Calculated properties

* CoPd(100) (C2/m, no. 12), 17.4 Å thin film: r2SCAN meta-GGA work function φ 4.81 eV